Relaxed structures from a DFT study of interstitial Co in Al8SbAs7 (F-43m)

They can include metastable forms and reference structures, such as a clean host or a free molecule. Learned potentials proposed many of the starting structures, and made any amorphous part.

A periodic cell (Al64As56CoSb8, charge -1), relaxed in r2SCAN:
129
Lattice="-11.485 0 11.485 0 11.485 11.485 -11.485 11.485 0" pbc="T T T"
As -2.882 2.886 0.012
As -8.626 8.627 0.025
As -2.882 0.015 2.882
As -5.741 2.878 2.875
As -0.012 2.885 2.882
As -8.608 5.743 2.867
As -2.873 5.747 2.873
As -11.482 8.621 2.868
Al -4.311 4.316 4.31
Al -7.174 7.177 4.304
Al -10.054 10.059 4.308
Al -12.92 12.923 4.317
As -8.609 2.868 5.74
As -2.875 2.878 5.74
As -5.746 5.747 5.746
As -8.613 8.617 5.737
As -11.484 11.487 5.746
Al -7.174 4.306 7.174
Al -9.993 7.238 7.235
Al -4.305 7.177 7.173
Al -7.235 9.998 7.235
Al -12.924 10.055 7.172
Al -10.05 12.927 7.171
Al -15.745 12.96 7.218
Al -12.957 15.748 7.218
As -8.624 0.026 8.623
As -11.481 2.87 8.616
As -5.741 2.868 8.609
As -8.614 5.739 8.614
As -2.867 5.743 8.608
As -17.125 8.608 8.607
As -11.492 8.617 8.613
As -5.738 8.617 8.613
As -0.025 8.626 8.625
As -14.362 11.48 8.615
As -8.614 11.495 8.614
As -11.478 14.363 8.614
As -8.607 17.126 8.607
Al -7.236 7.238 9.993
Al -9.992 9.995 9.992
Al -18.666 12.923 10.047
Al -7.171 12.928 10.05
Al -12.976 12.979 9.98
Al -15.727 15.73 9.985
Al -12.922 18.668 10.048
Al -10.056 4.311 10.056
Al -12.924 7.175 10.05
Al -15.808 10.063 10.06
Al -4.309 10.06 10.054
Al -10.06 15.81 10.06
Sb -11.485 0.006 11.483
As -8.617 2.87 11.481
As -11.484 5.75 11.483
As -14.36 8.617 11.477
As -8.613 8.617 11.492
As -2.869 8.621 11.482
As -17.241 11.49 11.487
Sb -11.487 11.492 11.486
As -5.747 11.487 11.483
As -14.351 14.353 11.488
As -8.614 14.363 11.477
Sb -17.222 17.224 11.484
As -11.487 17.244 11.487
Al -12.92 4.32 12.919
Al -10.051 7.175 12.924
Al -18.665 10.05 12.92
Al -7.172 10.055 12.924
Al -15.795 12.914 12.912
Al -4.317 12.923 12.919
Al -12.912 15.799 12.912
Al -10.048 18.668 12.922
Al -15.747 7.222 12.955
Al -12.975 9.983 12.975
Al -21.488 12.989 12.985
Al -9.98 12.979 12.976
Al -18.724 15.727 12.975
Al -7.219 15.748 12.956
Al -15.725 18.726 12.974
Al -12.985 21.492 12.984
As -8.61 5.736 14.348
As -5.733 8.614 14.348
As -17.226 8.611 14.351
As -11.478 8.617 14.36
As -20.101 11.485 14.351
As -14.351 11.49 14.351
As -8.615 11.48 14.362
As -17.22 14.354 14.352
As -11.488 14.353 14.35
As -14.353 17.221 14.353
Al -12.955 7.221 15.747
Al -15.727 9.987 15.727
Al -18.724 12.977 15.726
Al -7.218 12.959 15.745
Al -9.985 15.73 15.727
Al -21.482 15.751 15.747
Al -12.974 18.726 15.726
Al -15.748 21.485 15.747
Al -10.061 10.063 15.808
Al -12.912 12.914 15.795
Al -15.796 15.796 15.796
Al -18.653 18.656 15.773
As -8.607 8.608 17.125
As -14.351 8.611 17.226
Sb -17.22 11.488 17.22
As -11.487 11.49 17.24
As -20.096 14.352 17.217
As -14.352 14.354 17.219
As -17.231 17.234 17.23
Sb -11.484 17.224 17.222
As -14.348 20.099 17.217
Sb -22.915 17.274 17.271
Sb -17.271 22.919 17.271
Al -12.92 10.049 18.665
Al -10.047 12.923 18.665
Al -15.725 12.977 18.724
Al -12.975 15.727 18.724
Al -18.653 15.777 18.653
Al -15.773 18.656 18.653
Al -21.411 18.786 18.782
Al -18.781 21.413 18.781
Co -19.051 19.047 19.053
As -14.351 11.484 20.1
As -17.217 14.352 20.095
As -14.348 17.22 20.095
Al -18.782 18.786 21.411
Al -12.986 12.99 21.486
Al -15.748 15.752 21.482
Al -21.468 21.471 21.468
Sb -17.272 17.274 22.915

A periodic cell (Al64As56CoSb8, atomic moments summing to 1.1 μB), relaxed in r2SCAN with forces of up to 0.13 eV/Å left:
129
Lattice="-11.485 0 11.485 0 11.485 11.485 -11.485 11.485 0" pbc="T T T"
Sb -0.006 0.005 0.006
As -2.88 2.878 0.011
As -8.621 8.621 0.016
As -2.885 0.01 2.886
As -5.739 2.877 2.869
As -0.012 2.88 2.884
As -8.608 5.743 2.872
As -2.879 5.735 2.872
As -11.48 8.618 2.866
As -5.742 8.609 2.87
As -8.618 11.478 2.867
Al -4.313 4.309 4.316
Al -7.174 7.176 4.311
Al -10.054 10.053 4.31
Al -12.92 12.918 4.319
As -8.61 2.87 5.74
As -2.873 2.872 5.745
Sb -11.482 5.741 5.741
As -5.746 5.745 5.745
As -14.34 8.609 5.731
As -8.615 8.614 5.738
As -2.871 8.609 5.74
As -11.484 11.483 5.744
Sb -5.741 11.482 5.74
As -8.61 14.34 5.733
Al -7.175 4.309 7.174
Al -9.99 7.236 7.236
Al -4.31 7.176 7.173
Al -12.915 10.048 7.171
Al -7.236 9.99 7.236
Al -10.05 12.915 7.172
Al -15.746 12.963 7.225
Al -12.966 15.744 7.227
As -8.647 0.046 8.643
As -11.484 2.87 8.619
As -5.742 2.871 8.609
As -14.339 5.729 8.612
As -8.614 5.736 8.614
As -2.873 5.742 8.608
As -17.123 8.622 8.577
As -11.49 8.611 8.613
As -5.738 8.614 8.614
As -0.036 8.636 8.634
As -14.362 11.47 8.611
As -8.612 11.49 8.612
As -2.871 11.482 8.618
As -5.734 14.342 8.611
As -11.477 14.357 8.613
As -8.626 17.117 8.596
Al -7.236 7.235 9.989
Al -9.986 9.986 9.986
Al -12.977 12.971 9.984
Al -15.73 15.729 9.989
Al -10.053 4.309 10.054
Al -12.915 7.171 10.051
Al -15.788 10.073 10.088
Al -4.311 10.053 10.054
Al -18.66 12.932 10.055
Al -7.173 12.914 10.051
Al -10.085 15.786 10.094
Al -12.934 18.663 10.051
As -8.621 2.866 11.483
As -11.485 5.741 11.484
Sb -5.742 5.741 11.482
As -14.353 8.61 11.484
As -8.613 8.61 11.489
As -2.868 8.619 11.483
As -17.242 11.489 11.493
Sb -11.481 11.479 11.48
As -5.744 11.483 11.484
As -14.35 14.348 11.486
As -8.613 14.35 11.485
As -11.494 17.247 11.496
Al -12.919 4.313 12.919
Al -10.05 7.169 12.914
Al -18.664 10.046 12.927
Al -7.171 10.047 12.914
Al -15.791 12.913 12.915
Al -4.315 12.917 12.919
Al -12.915 15.79 12.916
Al -10.046 18.665 12.928
Al -15.743 7.226 12.968
Al -12.972 9.984 12.98
Al -21.488 12.984 12.988
Al -9.987 12.967 12.981
Al -18.718 15.717 12.967
Al -7.228 15.743 12.966
Al -15.723 18.718 12.967
Al -12.988 21.487 12.989
As -8.614 5.722 14.335
As -5.728 8.611 14.338
As -11.476 8.606 14.36
As -14.351 11.485 14.351
As -8.607 11.47 14.362
As -17.219 14.348 14.353
As -11.487 14.349 14.351
As -14.35 17.221 14.352
Al -12.973 7.223 15.738
Al -15.731 9.988 15.729
Al -18.72 12.967 15.723
Al -7.223 12.97 15.74
Al -21.476 15.74 15.744
Al -9.989 15.73 15.729
Al -18.638 18.631 15.732
Al -12.966 18.719 15.723
Al -15.745 21.474 15.746
Al -10.071 10.066 15.791
Al -12.912 12.91 15.792
Al -15.785 15.785 15.786
As -8.575 8.587 17.131
As -11.487 11.483 17.238
As -14.351 14.348 17.217
As -17.225 17.228 17.22
Sb -22.936 17.26 17.25
Sb -17.262 22.932 17.256
Al -18.641 15.755 18.64
Al -15.746 18.638 18.641
Al -12.933 10.054 18.66
Al -10.059 12.934 18.658
Al -15.726 12.97 18.718
Al -12.971 15.721 18.717
Al -21.472 18.765 18.795
Al -18.785 21.484 18.801
Co -19.047 19.05 19.034
Al -18.766 18.758 21.441
Al -12.986 12.983 21.485
Al -15.738 15.736 21.474
Al -21.479 21.476 21.482
Sb -17.25 17.253 22.93

A periodic cell (Al32As28CoSb4, charge -1), relaxed in r2SCAN with forces of up to 0.17 eV/Å left:
65
Lattice="0 11.485 0 -11.485 0 0 0 0 11.485" pbc="T T T"
Sb -0.011 0.017 0.043
As -8.608 2.876 0.028
As -2.867 2.872 0.036
As 0 5.741 0.033
As -8.617 8.608 0.038
As -2.875 8.614 0.027
Sb -5.766 5.755 0.052
Al -4.313 1.415 1.435
Al -7.161 10.055 1.436
Al -9.978 1.503 1.526
Al -7.248 4.236 1.539
Al -1.433 4.308 1.465
Al -10.054 7.168 1.467
Al -4.251 7.241 1.537
Al -1.499 9.989 1.53
As -2.879 0.001 2.909
As -5.713 2.864 2.881
As -0.003 2.875 2.901
As -8.626 5.735 2.911
As -2.876 5.734 2.91
As -11.482 8.614 2.906
As -5.751 8.618 2.914
As -8.607 11.462 2.881
Al -7.233 1.491 4.234
Al -1.405 1.416 4.34
Al -10.02 4.258 4.299
Al -7.169 7.141 4.349
Al -1.502 7.241 4.285
Al -4.27 10.007 4.303
Al -10.047 10.057 4.346
Al -4.321 4.301 4.355
As -8.594 2.876 5.687
As -2.847 2.863 5.744
As -8.612 8.593 5.748
As -11.44 0.022 5.791
Sb -5.771 0.032 5.806
As -5.771 5.696 5.802
Sb -0.017 5.753 5.797
As -2.881 8.618 5.784
Al -9.971 1.467 7.248
Al -4.319 7.142 7.201
Al -1.403 10.053 7.195
Al -4.201 1.494 7.267
Al -7.221 4.221 7.258
Al -1.506 4.236 7.281
Al -9.981 7.239 7.28
Al -7.241 9.948 7.271
Co -7.545 1.78 7.609
As -11.479 2.874 8.638
As -5.642 2.886 8.629
As -8.614 5.739 8.648
As -5.718 8.596 8.644
As -8.628 11.389 8.646
As -2.847 11.462 8.639
As -2.879 5.737 8.659
As -0.004 8.607 8.652
Al -7.223 1.473 9.996
Al -1.492 1.503 10.009
Al -7.246 7.24 10.014
Al -10.046 4.301 10.078
Al -4.263 4.263 10.059
Al -1.435 7.168 10.087
Al -10.015 9.987 10.05
Al -4.315 10.06 10.079
As -5.764 0.024 11.467

A periodic cell (Al32As28CoSb4, charge -1), relaxed in r2SCAN:
65
Lattice="0 11.485 0 -11.485 0 0 0 0 11.485" pbc="T T T"
As -5.739 0.024 0.004
Sb -0.002 0.004 0.019
As -8.618 2.887 0.019
As -2.879 2.895 0.026
Sb -5.739 5.763 0.015
As 0 5.756 0.015
As -8.611 8.637 0.013
As -2.848 8.637 0.018
Al -4.353 1.481 1.447
Al -10.043 7.184 1.439
Al -7.152 10.067 1.443
Al -10.007 1.506 1.519
Al -7.24 4.274 1.512
Al -1.422 4.309 1.466
Al -4.237 7.261 1.507
Al -1.493 10.012 1.557
As -2.887 0.076 2.793
As -8.594 0.014 2.87
As -5.75 2.908 2.905
As -0.027 2.851 2.919
As -8.612 5.766 2.892
As -2.856 5.765 2.883
As -11.447 8.635 2.887
As -5.714 8.651 2.889
Al -7.246 1.51 4.278
Al -10.008 4.256 4.259
Al -4.287 4.334 4.336
Al -7.145 7.196 4.316
Al -1.495 7.291 4.266
Al -4.189 10.043 4.265
Al -10.016 10.061 4.319
Al -1.478 1.36 4.368
Co -1.773 10.381 4.58
As -11.391 0.011 5.739
Sb -5.734 0.022 5.746
As -8.626 2.893 5.77
As -2.864 2.891 5.762
Sb -11.483 5.771 5.751
As -5.734 5.758 5.76
As -8.585 8.619 5.75
As -2.894 8.584 5.782
Al -1.462 10.107 7.105
Al -10.069 1.46 7.207
Al -4.249 1.515 7.249
Al -7.177 4.332 7.19
Al -1.497 4.279 7.247
Al -4.328 7.195 7.212
Al -9.994 7.265 7.246
Al -7.23 10.025 7.243
As -8.617 0.028 8.629
As -2.859 0.025 8.62
As -5.751 2.896 8.629
As -0.008 2.895 8.638
As -8.615 5.764 8.629
As -2.869 5.773 8.634
As -5.735 8.651 8.638
As -0.019 8.658 8.591
Al -1.502 1.505 10.022
Al -4.247 4.27 10.004
Al -7.233 7.259 10.007
Al -10.003 10.007 9.992
Al -7.181 1.451 10.068
Al -10.051 4.328 10.072
Al -1.417 7.207 10.057
Al -4.283 10.084 10.071

A periodic cell (Al32As28CoSb4, atomic moments summing to 1.1 μB), relaxed in r2SCAN with forces of up to 0.10 eV/Å left:
65
Lattice="0 11.485 0 -11.485 0 0 0 0 11.485" pbc="T T T"
As -0.019 5.732 0.001
Sb -5.745 5.758 0.014
As -2.882 8.624 0.009
As -5.77 11.48 0.001
Al -4.343 1.417 1.441
Al -1.443 4.249 1.381
Al -10.084 7.16 1.444
Al -7.244 10.051 1.387
Al -10.006 1.496 1.49
Al -7.254 4.252 1.481
Al -4.253 7.253 1.522
Al -1.503 10 1.498
As -2.88 0.013 2.873
As -5.773 2.858 2.857
As -0.024 2.865 2.869
As -8.637 5.737 2.865
As -2.804 5.696 2.863
As -0.009 8.621 2.874
As -5.797 8.689 2.878
As -8.638 11.475 2.866
Co -4.668 6.787 3.893
Al -7.254 1.48 4.241
Al -10.022 4.254 4.241
Al -1.51 7.249 4.249
Al -1.454 1.442 4.32
Al -4.357 4.303 4.271
Al -7.191 7.149 4.289
Al -10.062 10.045 4.317
Al -4.253 10.009 4.254
Sb -5.752 0.01 5.748
As -0.014 0.001 5.739
As -8.641 2.864 5.726
As -2.9 2.889 5.73
Sb -0.013 5.752 5.743
As -8.617 8.604 5.736
As -5.744 5.757 5.812
As -2.895 8.613 5.758
Al -10.074 1.43 7.174
Al -4.263 1.509 7.237
Al -7.219 4.284 7.173
Al -1.516 4.258 7.227
Al -10.003 7.24 7.237
Al -4.32 7.187 7.227
Al -7.248 9.99 7.23
Al -1.442 10.063 7.183
As -8.632 0.002 8.607
As -5.767 2.878 8.616
As -0.018 2.874 8.602
As -8.629 5.735 8.611
As -2.874 5.749 8.632
As -5.76 8.628 8.632
As -0.024 8.614 8.615
As -2.891 11.483 8.613
Al -7.197 1.429 10.048
Al -1.508 1.49 9.982
Al -10.074 4.305 10.045
Al -4.276 4.26 9.992
Al -7.247 7.222 9.991
Al -10.014 9.994 9.986
Al -1.446 7.176 10.07
Al -4.328 10.057 10.065
Sb -0.013 0.005 11.482
As -2.915 2.847 11.472
As -8.632 2.872 11.469
As -8.654 8.588 11.475

A periodic cell (Al32As28CoSb4, atomic moments summing to 1.2 μB), relaxed in r2SCAN with forces of up to 0.16 eV/Å left:
65
Lattice="0 11.485 0 -11.485 0 0 0 0 11.485" pbc="T T T"
As -5.721 0.02 0.008
Sb -0.009 0.021 0.016
As -0.024 5.718 0.002
Al -4.298 1.502 1.439
Co -1.689 1.836 1.355
Al -1.475 4.252 1.414
Al -10.064 7.169 1.405
Al -7.163 10.057 1.408
Al -9.94 1.486 1.506
Al -7.232 4.249 1.475
Al -4.239 7.238 1.483
Al -1.467 9.937 1.488
As -2.829 0.001 2.821
As -8.604 5.765 2.84
As -5.734 8.626 2.85
As -11.436 2.843 2.885
As -5.748 2.892 2.875
As -2.864 5.736 2.853
As -11.458 8.592 2.877
As -8.583 11.463 2.875
Al -7.24 1.509 4.248
Al -9.99 4.311 4.241
Al -1.505 7.239 4.24
Al -4.262 10.023 4.232
Al -1.42 1.439 4.291
Al -4.304 4.32 4.296
Al -7.166 7.188 4.294
Al -10.048 10.055 4.306
As -11.481 0 5.732
Sb -5.736 0.027 5.741
As -8.64 2.89 5.719
As -2.862 2.874 5.716
As -5.74 5.757 5.723
Sb -0.011 5.762 5.747
As -8.606 8.622 5.727
As -2.874 8.647 5.717
Al -7.196 4.33 7.138
Al -4.319 7.214 7.138
Al -10.062 1.444 7.162
Al -4.229 1.507 7.237
Al -1.492 4.241 7.227
Al -9.988 7.254 7.231
Al -7.229 10.002 7.221
Al -1.433 10.065 7.167
As -8.6 0.032 8.594
As -2.854 0.007 8.616
As -11.477 2.878 8.614
As -5.772 2.888 8.566
As -8.618 5.75 8.603
As -2.86 5.795 8.558
As -5.733 8.636 8.605
As -0.005 8.632 8.609
Al -4.341 4.375 9.869
Al -1.519 1.552 10.011
Al -10.058 4.319 10.046
Al -1.424 7.175 10.047
Al -7.265 7.28 9.971
Al -9.996 10.036 9.958
Al -4.306 10.074 10.048
Al -7.155 1.444 10.051
As -3.04 2.94 11.33
As -8.609 2.876 11.464
Sb -5.779 5.793 11.472
As -2.868 8.611 11.461
As -8.646 8.652 11.472

A periodic cell (Al32As28CoSb4, charge +1, net moment 2 μB), relaxed in HSE06 with forces of up to 0.16 eV/Å left:
65
Lattice="0 11.485 0 -11.485 0 0 0 0 11.485" pbc="T T T"
Sb -11.471 0.011 -0.001
As -5.731 0.007 0.017
As -2.855 2.872 0.01
As -11.474 5.75 0.017
Sb -5.729 5.753 0.001
As -8.609 8.627 0.011
Al -4.292 1.444 1.434
Al -1.429 4.309 1.432
Al -10.038 7.189 1.434
Al -4.18 7.302 1.436
Al -7.173 10.052 1.432
Al -9.992 1.49 1.509
Al -7.268 4.213 1.453
Al -1.466 10.015 1.508
Co -5.677 5.802 2.849
As -8.596 0.002 2.879
As -2.866 0.013 2.879
As -11.48 2.885 2.879
As -5.722 2.906 2.882
As -2.889 5.744 2.881
As -8.576 5.759 2.882
As -11.469 8.615 2.879
As -5.737 8.592 2.881
Al -1.411 1.427 4.313
Al -7.236 1.509 4.263
Al -9.973 4.245 4.263
Al -1.495 7.254 4.262
Al -4.227 9.987 4.262
Al -10.055 10.07 4.313
Al -4.247 4.258 4.387
Al -7.223 7.234 4.387
Sb -5.731 0.006 5.731
Sb -11.475 5.75 5.731
As -5.73 5.751 5.734
As -11.473 0.008 5.752
As -2.828 2.844 5.78
As -8.608 2.873 5.762
As -2.855 8.627 5.762
As -8.637 8.653 5.78
Al -10.047 1.434 7.189
Al -7.174 4.307 7.178
Al -4.291 7.191 7.178
Al -1.417 10.065 7.185
Al -4.251 1.485 7.252
Al -1.467 4.265 7.253
Al -9.997 7.231 7.252
Al -7.216 10.014 7.253
As -8.601 0.017 8.623
As -2.858 0.003 8.62
As -11.465 2.88 8.623
As -5.737 2.884 8.621
As -8.597 5.744 8.621
As -2.864 5.756 8.62
As -11.479 8.623 8.62
As -5.725 8.617 8.62
Al -1.479 1.499 9.994
Al -4.223 4.242 10
Al -1.408 7.173 10.05
Al -7.239 7.258 10
Al -9.983 10.002 9.994
Al -4.309 10.074 10.05
Al -7.158 1.43 10.057
Al -10.051 4.324 10.057
As -2.82 8.661 11.45
As -8.63 2.852 11.465

A periodic cell (Al32As28CoSb4, net moment 1 μB), relaxed in HSE06 with forces of up to 0.11 eV/Å left:
65
Lattice="0 11.485 0 -11.485 0 0 0 0 11.485" pbc="T T T"
As -5.758 0.018 0.017
Sb -0.005 0.009 0.007
As -2.878 2.885 0.008
As -0.005 5.762 0.007
As -8.632 8.638 0.036
As -2.877 8.621 0
Al -4.309 1.441 1.442
Al -1.434 4.314 1.436
Al -10.053 7.18 1.449
Al -7.179 10.056 1.449
Al -9.999 1.506 1.498
Al -7.226 4.248 1.483
Al -4.258 7.228 1.479
Al -1.497 9.996 1.501
As -8.616 0.007 2.87
As -2.878 0.007 2.88
As -5.738 2.874 2.88
As -0.006 2.885 2.881
As -8.613 5.731 2.857
As -2.869 5.746 2.868
As -11.481 8.62 2.88
As -5.733 8.616 2.86
Al -1.44 1.44 4.311
Al -7.225 1.475 4.258
Al -9.993 4.262 4.264
Al -4.304 4.313 4.306
Al -7.165 7.162 4.266
Al -1.479 7.228 4.258
Al -4.258 9.992 4.26
Al -10.084 10.098 4.303
As -8.628 8.599 5.638
As -8.613 2.856 5.731
As -2.877 2.873 5.74
As -5.746 5.75 5.747
As -2.861 8.615 5.736
As -0.013 0.017 5.759
Sb -11.456 5.771 5.776
Sb -5.773 11.442 5.773
Al -10.049 1.44 7.181
Al -4.256 1.474 7.226
Al -1.481 4.249 7.226
Al -7.154 4.252 7.159
Al -4.269 7.163 7.169
Al -1.45 10.058 7.179
Al -10.003 7.312 7.289
Al -7.279 9.953 7.283
Co -7.572 7.525 7.567
As -8.622 0.017 8.624
As -2.87 0.007 8.618
As -11.477 2.876 8.615
As -5.728 2.854 8.616
As -8.597 5.647 8.587
As -2.857 5.732 8.614
As -5.636 8.608 8.632
As -0.044 8.645 8.639
Al -1.495 1.506 10
Al -4.261 4.261 9.994
Al -7.278 7.303 9.994
Al -9.993 9.996 9.995
Al -7.18 1.44 10.05
Al -10.078 4.305 10.08
Al -1.45 7.179 10.057
Al -4.3 10.1 10.091
As -8.614 2.875 11.479
Sb -5.773 5.768 11.456

A periodic cell (Al32As28CoSb4, charge -1), relaxed in HSE06 with forces of up to 0.12 eV/Å left:
65
Lattice="0 11.485 0 -11.485 0 0 0 0 11.485" pbc="T T T"
As -5.757 0.01 0.013
Sb 0.001 0.003 0
As -8.618 2.878 0
As -2.878 2.88 0.006
As -0.005 5.758 0.006
As -8.62 8.632 0.031
As -2.874 8.62 0.001
Al -4.314 1.438 1.441
Al -1.435 4.314 1.436
Al -10.05 7.185 1.443
Al -9.993 1.495 1.498
Al -7.218 4.264 1.468
Al -4.26 7.223 1.472
Al -1.496 9.997 1.498
Al -7.183 10.052 1.451
As -2.881 0.005 2.882
As -5.745 2.874 2.876
As -0.005 2.88 2.879
As -8.609 5.735 2.857
As -2.871 5.743 2.873
As -5.729 8.612 2.862
As -0.001 8.62 2.875
As -8.623 11.481 2.882
Al -1.44 1.438 4.315
Al -7.224 1.466 4.266
Al -9.993 4.267 4.264
Al -4.312 4.311 4.313
Al -7.174 7.173 4.287
Al -1.47 7.223 4.261
Al -4.27 9.997 4.272
Al -10.071 10.059 4.328
As -8.599 8.619 5.639
As -8.611 2.862 5.732
As -2.875 2.874 5.746
As -5.749 5.753 5.749
As -2.861 8.611 5.731
As -0.011 0.01 5.758
Sb -11.426 5.793 5.786
Sb -5.797 11.427 5.798
Al -10.053 1.446 7.184
Al -4.265 1.466 7.225
Al -7.174 4.287 7.175
Al -1.467 4.264 7.22
Al -4.286 7.173 7.176
Al -1.45 10.053 7.184
Al -9.917 7.308 7.305
Al -7.315 9.914 7.317
Co -7.574 7.564 7.578
As -8.629 0.036 8.63
As -5.73 2.862 8.613
As 0.001 2.878 8.619
As -8.609 5.645 8.61
As -2.856 5.735 8.61
As -5.637 8.619 8.601
As -0.029 8.632 8.621
As -2.881 11.481 8.624
Al -7.304 7.307 9.919
Al -1.497 1.495 9.994
Al -4.262 4.266 9.995
Al -9.983 9.984 9.984
Al -7.183 1.446 10.054
Al -10.062 4.321 10.063
Al -1.441 7.184 10.051
Al -4.327 10.059 10.072
Sb -5.784 5.793 11.428

A periodic cell (Al32As28CoSb4, charge -1), relaxed in HSE06 with forces of up to 0.20 eV/Å left:
65
Lattice="0 11.485 0 -11.485 0 0 0 0 11.485" pbc="T T T"
As -5.753 0.02 0.022
As -8.617 2.874 0.003
As -2.871 2.877 0.006
As -0.011 5.758 0.012
As -8.61 8.629 0.04
As -2.868 8.623 0.001
Al -1.444 4.312 1.445
Al -10.048 7.186 1.445
Al -4.309 1.448 1.45
Al -9.996 1.49 1.492
Al -7.223 4.253 1.474
Al -4.252 7.229 1.473
Al -1.49 10 1.491
Al -7.181 10.054 1.455
As -2.877 0.005 2.878
As -5.745 2.88 2.887
As -0.004 2.877 2.873
As -8.61 5.732 2.851
As -2.88 5.746 2.881
As -5.726 8.615 2.856
As 0 8.623 2.87
As -8.622 11.484 2.877
Al -1.449 1.448 4.31
Al -7.228 1.467 4.259
Al -9.989 4.258 4.253
Al -4.325 4.324 4.326
Al -7.184 7.183 4.26
Al -1.472 7.228 4.253
Al -4.262 9.992 4.263
Al -10.087 10.076 4.308
As -8.619 8.627 5.617
As -8.613 2.855 5.725
As -2.885 2.88 5.746
As -2.854 8.615 5.727
As -0.02 0.019 5.754
Sb -11.444 5.771 5.766
As -5.772 5.773 5.773
Sb -5.779 11.438 5.781
Al -10.055 1.45 7.184
Al -4.257 1.467 7.23
Al -7.182 4.25 7.183
Al -1.473 4.253 7.224
Al -4.258 7.183 7.186
Al -1.454 10.054 7.182
Al -9.965 7.285 7.288
Al -7.299 9.955 7.3
Co -7.623 7.607 7.625
As -8.624 0.051 8.625
As -5.724 2.855 8.615
As -0.001 2.874 8.619
As -8.615 5.619 8.616
As -2.85 5.732 8.611
As -5.615 8.627 8.62
As -0.04 8.629 8.611
As -2.875 11.484 8.624
Al -1.49 1.49 9.998
Al -4.252 4.257 9.99
Al -1.444 7.186 10.05
Al -7.287 7.285 9.966
Al -9.952 9.954 9.952
Al -7.182 1.45 10.056
Al -10.077 4.302 10.078
Al -4.307 10.076 10.088
Sb -5.764 5.771 11.445
Sb -11.463 11.468 11.464

A periodic cell (Al32As28CoSb4, charge +3), relaxed in HSE06 with forces of up to 0.14 eV/Å left:
65
Lattice="0 11.485 0 -11.485 0 0 0 0 11.485" pbc="T T T"
As -5.727 0.002 0.047
As -2.83 2.851 0.003
Sb -5.761 5.719 0.047
As -11.479 5.755 0.048
As -8.63 8.652 0.002
Al -4.274 1.453 1.427
Al -7.328 4.153 1.427
Al -1.439 4.289 1.42
Al -10.028 7.208 1.427
Al -4.116 7.365 1.394
Al -7.193 10.043 1.42
Al -10.027 1.455 1.514
Al -1.447 10.034 1.503
Co -5.616 5.866 2.746
As -8.591 0.002 2.89
As -2.868 0.009 2.876
As -11.479 2.891 2.89
As -5.698 2.987 2.869
As -3.01 5.714 2.896
As -8.494 5.783 2.869
As -5.767 8.472 2.896
As -11.472 8.613 2.876
Al -1.407 1.421 4.321
Al -7.241 1.538 4.259
Al -9.943 4.241 4.26
Al -1.522 7.291 4.259
Al -4.19 9.96 4.26
Al -10.06 10.075 4.321
Al -4.27 4.234 4.477
Al -7.247 7.211 4.477
Sb -0.002 5.74 5.696
Sb -5.74 11.481 5.697
As -11.468 0.013 5.753
As -2.83 2.825 5.799
As -8.602 2.879 5.778
As -5.727 5.754 5.764
As -2.848 8.633 5.788
As -8.657 8.65 5.799
Al -10.046 1.434 7.186
Al -7.182 4.3 7.212
Al -4.279 7.203 7.206
Al -7.22 10.021 7.249
Al -1.403 10.079 7.191
Al -4.253 1.466 7.264
Al -1.46 4.261 7.251
Al -10.016 7.228 7.263
As -8.592 0.027 8.612
As -2.855 0.001 8.618
As -11.453 2.889 8.612
As -2.853 5.757 8.626
As -11.48 8.627 8.618
As -5.725 8.629 8.627
As -5.742 2.883 8.651
As -8.599 5.74 8.651
Al -1.461 1.498 9.97
Al -4.173 4.232 10.016
Al -1.382 7.168 10.043
Al -7.249 7.308 10.017
Al -9.984 10.021 9.97
Al -4.313 10.099 10.044
Al -7.161 1.41 10.073
Al -10.072 4.321 10.073
As -2.793 8.688 11.419
Sb -11.477 0.005 11.457
As -8.672 2.81 11.462

A periodic cell (Al32As28CoSb4, charge +3, net moment 2 μB), relaxed in HSE06 with forces of up to 0.19 eV/Å left:
65
Lattice="0 11.485 0 -11.485 0 0 0 0 11.485" pbc="T T T"
As -5.733 0.008 0.023
As -2.862 2.868 0.023
As -11.474 5.748 0.023
Sb -5.732 5.751 0.036
As -8.613 8.619 0.024
Al -4.29 1.434 1.434
Al -1.433 4.314 1.423
Al -10.047 7.191 1.434
Al -4.098 7.383 1.423
Al -7.168 10.049 1.423
Al -9.965 1.516 1.525
Al -7.327 4.155 1.454
Al -1.462 10.019 1.527
Co -5.672 5.809 2.752
As -2.873 0.009 2.882
As -5.725 2.911 2.883
As -0.013 2.884 2.877
As -2.906 5.743 2.885
As -8.57 5.757 2.883
As -11.472 8.608 2.882
As -5.738 8.576 2.884
As -8.598 11.469 2.877
Al -1.408 1.407 4.318
Al -7.239 1.525 4.279
Al -9.956 4.242 4.279
Al -1.499 7.275 4.279
Al -4.206 9.982 4.278
Al -10.075 10.073 4.318
Al -4.232 4.236 4.423
Al -7.245 7.249 4.423
As -5.738 5.743 5.722
Sb -0.004 5.745 5.734
Sb -5.737 11.477 5.734
As -11.474 0.008 5.758
As -2.815 2.827 5.787
As -8.616 2.865 5.774
As -2.855 8.626 5.784
As -8.654 8.667 5.786
Al -10.056 1.426 7.196
Al -7.179 4.302 7.184
Al -4.292 7.189 7.18
Al -1.409 10.072 7.19
Al -4.244 1.503 7.268
Al -1.475 4.264 7.268
Al -9.978 7.238 7.268
Al -7.217 10.007 7.269
As -8.601 0.015 8.619
As -11.467 2.881 8.619
As -5.74 2.89 8.629
As -8.591 5.742 8.629
As -2.874 5.758 8.625
As -11.483 8.623 8.625
As -5.723 8.607 8.625
As -2.858 11.484 8.625
Al -7.147 1.412 10.045
Al -1.479 1.532 10
Al -4.208 4.238 10.012
Al -10.069 4.334 10.045
Al -1.394 7.158 10.044
Al -7.244 7.274 10.011
Al -9.949 10.002 10
Al -4.324 10.088 10.043
As -8.647 2.834 11.422
As -2.786 8.696 11.403
Sb -11.482 11.484 11.476
